DFT results

With r2SCAN meta-GGA, we obtain for V10Ge6N [P-31m] a quadrupole coupling size (N) of 0.218 MHz and a highest NQR line (N) of 0.163 MHz. Calculations on potassium beryllium plutonium selenide (KBePuSe3) [P2_1/m] with r2SCAN+rVV10 yield a quadrupole coupling size (Be) of 0.375 MHz and a highest NQR line (Be) of 0.190 MHz. With r2SCAN+rVV10, we obtain for CsMnNpS3 [P21/m] a quadrupole coupling size (Mn) of 26.2 MHz and a highest NQR line (Mn) of 7.17 MHz. Calculations on barium strontium magnesium fluoride (BaSrMgF6) [P-31c] with r2SCAN meta-GGA yield a quadrupole coupling size (Sr) of 60.5 MHz, a highest NQR line (Sr) of 10.1 MHz, a field gradient Vzz (Mg) of 0.177 ×10²¹ V/m², a field gradient's asymmetry (Mg) of 0.00, a quadrupole coupling size (Mg) of 0.852 MHz and a highest NQR line (Mg) of 0.256 MHz. With r2SCAN+rVV10, we obtain for KSbCl6 [C2/c] a quadrupole coupling size (Sb) of 37.6 MHz and a highest NQR line (Sb) of 10.9 MHz. With r2SCAN meta-GGA, we obtain for zirconium palladium antimonide (Zr2Pd9Sb) [P4/mmm] a quadrupole coupling size (Sb) of 66.2 MHz and a highest NQR line (Sb) of 19.8 MHz. With r2SCAN meta-GGA, we obtain for Hf2MnPd intermetallic [P4/mmm] a quadrupole coupling size (Mn) of 18.6 MHz, a highest NQR line (Mn) of 5.58 MHz, a field gradient Vzz (Pd) of -7.06 ×10²¹ V/m², a field gradient's asymmetry (Pd) of 0.00, a quadrupole coupling size (Pd) of 113 MHz and a highest NQR line (Pd) of 33.8 MHz. Calculations on CaCu2O4 [I41/amd] with r2SCAN meta-GGA yield a quadrupole coupling size (Cu) of 78.3 MHz, a highest NQR line (Cu) of 39.4 MHz, a field gradient Vzz (O) of -11.4 ×10²¹ V/m², a field gradient's asymmetry (O) of 0.16, a quadrupole coupling size (O) of 7.05 MHz and a highest NQR line (O) of 2.11 MHz. With r2SCAN+U, we obtain for barium molybdenum fluoride (Ba2MoF8) [C2/m] a quadrupole coupling size (Mo) of 7.18 MHz and a highest NQR line (Mo) of 1.96 MHz. With r2SCAN meta-GGA, we obtain for Na3Ca2SbO6 [Fddd] a quadrupole coupling size (Sb) of 24.9 MHz and a highest NQR line (Sb) of 7.34 MHz. With r2SCAN+rVV10, we obtain for Rb2Li2ThS4 [C2/m] a quadrupole coupling size (Li) of 0.045 MHz, a highest NQR line (Li) of 0.026 MHz, a field gradient Vzz (Th) of 20.2 ×10²¹ V/m², a field gradient's asymmetry (Th) of 0.12, a quadrupole coupling size (Th) of 1519 MHz and a highest NQR line (Th) of 454 MHz. With r2SCAN meta-GGA, we obtain for potassium tantalum hydride (K2TaH7) [C2/c] a quadrupole coupling size (Ta) of 2579 MHz and a highest NQR line (Ta) of 549 MHz. Calculations on strontium palladium platinum silicide (Sr2PdPt3Si4) [P-4m2] with r2SCAN meta-GGA yield a quadrupole coupling size (Pd) of 102 MHz and a highest NQR line (Pd) of 30.5 MHz. Calculations on barium strontium gallium germanide (BaSrGa2Ge2) [P6_3/mmc] with r2SCAN meta-GGA yield a quadrupole coupling size (Sr) of 9.33 MHz, a highest NQR line (Sr) of 1.56 MHz, a field gradient Vzz (Ga) of 0.87 ×10²¹ V/m², a field gradient's asymmetry (Ga) of 0.00, a quadrupole coupling size (Ga) of 3.59 MHz and a highest NQR line (Ga) of 1.80 MHz. Calculations on calcium nickel hydride (CaNi2H6) [P6/mmm] with r2SCAN meta-GGA yield a quadrupole coupling size (Ni) of 37.0 MHz, a highest NQR line (Ni) of 18.5 MHz, a field gradient Vzz (H) of -0.56 ×10²¹ V/m², a field gradient's asymmetry (H) of 0.61, a quadrupole coupling size (H) of 0.039 MHz and a highest NQR line (H) of 0.035 MHz. With r2SCAN meta-GGA, we obtain for bismuth platinum indium oxide (BiPtInO6) [P4_2nm] a quadrupole coupling size (In) of 119 MHz and a highest NQR line (In) of 18.9 MHz. With r2SCAN+rVV10, we obtain for potassium bismuth chromium selenide (K2BiCrSe4) [P2/m] a quadrupole coupling size (Cr) of 3.19 MHz and a highest NQR line (Cr) of 1.80 MHz. Calculations on tungsten bronze sodium barium niobate [P4bm] with r2SCAN meta-GGA yield a quadrupole coupling size (Ba) of 50.5 MHz and a highest NQR line (Ba) of 26.8 MHz. Calculations on SrB2Se6 [Cmc2_1] with r2SCAN+rVV10 yield a quadrupole coupling size (B) of 0.287 MHz and a highest NQR line (B) of 0.159 MHz. With r2SCAN+rVV10, we obtain for rubidium bismuth chloride (RbBiCl4) [C2/c] a quadrupole coupling size (Bi) of 82.9 MHz and a highest NQR line (Bi) of 13.7 MHz. With r2SCAN meta-GGA, we obtain for HfNbZn2 intermetallic [P4/mmm] a quadrupole coupling size (Nb) of 41.4 MHz, a highest NQR line (Nb) of 6.90 MHz, a field gradient Vzz (Zn) of -4.15 ×10²¹ V/m², a field gradient's asymmetry (Zn) of 0.35, a quadrupole coupling size (Zn) of 12.2 MHz and a highest NQR line (Zn) of 3.59 MHz. With r2SCAN meta-GGA, we obtain for Ca2Ir3PdSn4 [P-4m2] a quadrupole coupling size (Pd) of 103 MHz and a highest NQR line (Pd) of 31.0 MHz. Calculations on radium gadolinium silver selenide (RaGdAgSe3) [Cmcm] with r2SCAN+rVV10 yield a quadrupole coupling size (Gd) of 154 MHz and a highest NQR line (Gd) of 77.4 MHz. With r2SCAN+U, we obtain for MgNiGe2O6 [C2/c] a quadrupole coupling size (Ni) of 1.22 MHz, a highest NQR line (Ni) of 0.654 MHz, a field gradient Vzz (Ge) of -10.9 ×10²¹ V/m², a field gradient's asymmetry (Ge) of 0.44, a quadrupole coupling size (Ge) of 51.5 MHz and a highest NQR line (Ge) of 8.44 MHz. With r2SCAN+rVV10, we obtain for CsNaAg2Po2 [P-3m1] a quadrupole coupling size (Na) of 0.753 MHz, a highest NQR line (Na) of 0.376 MHz, a field gradient Vzz (Ag) of 4.16 ×10²¹ V/m², a field gradient's asymmetry (Ag) of 0.00, a field gradient Vzz (Po) of -26.8 ×10²¹ V/m² and a field gradient's asymmetry (Po) of 0.00. With r2SCAN meta-GGA, we obtain for MgNi5B2 [Immm] a quadrupole coupling size (B) of 0.487 MHz and a highest NQR line (B) of 0.267 MHz. Calculations on zirconium nickel arsenide (ZrNiAs) [P6_3/mmc] with r2SCAN meta-GGA yield a quadrupole coupling size (As) of 14.0 MHz and a highest NQR line (As) of 6.98 MHz. Calculations on BaPd2InGe [P4/nmm] with r2SCAN meta-GGA yield a quadrupole coupling size (In) of 84.7 MHz, a highest NQR line (In) of 14.1 MHz, a field gradient Vzz (Ge) of -1.30 ×10²¹ V/m², a field gradient's asymmetry (Ge) of 0.00, a quadrupole coupling size (Ge) of 6.18 MHz and a highest NQR line (Ge) of 1.03 MHz. With r2SCAN+rVV10, we obtain for Ba4As2BrCl [P2/m] a quadrupole coupling size (Cl) of 2.60 MHz and a highest NQR line (Cl) of 1.30 MHz. Calculations on ScTi2Pt2In3 intermetallic [Amm2] with r2SCAN meta-GGA yield a quadrupole coupling size (Ti) of 18.2 MHz and a highest NQR line (Ti) of 3.87 MHz. With r2SCAN meta-GGA, we obtain for Hf2ZrRhAu2Al3 [Amm2] a quadrupole coupling size (Zr) of 23.0 MHz, a highest NQR line (Zr) of 6.38 MHz, a field gradient Vzz (Rh) of -6.13 ×10²¹ V/m² and a field gradient's asymmetry (Rh) of 0.05. With r2SCAN+rVV10, we obtain for barium zinc arsenide (BaZnAs) [C2/m] a quadrupole coupling size (Zn) of 40.6 MHz, a highest NQR line (Zn) of 12.2 MHz, a field gradient Vzz (As) of 7.38 ×10²¹ V/m², a field gradient's asymmetry (As) of 0.16, a quadrupole coupling size (As) of 55.5 MHz and a highest NQR line (As) of 27.9 MHz.